{"compound": "hydroxylated monoclinic ZrO2(-111), with 4.5 bridging OH per nm²", "system": "Br atom (in Br3Zr; bonded to Zr) of the adsorbed product of the step O-H* + ZrBr4 → O-ZrBr3* + HBr, coverage 0.75 per nm²", "method": "r²SCAN+rVV10", "remark": "the product may have lower forms", "d_Br-Zr [Å]": 2.57, "vertical distance above the highest heavy atom of the adsorbate-free surface [Å]": 2.5}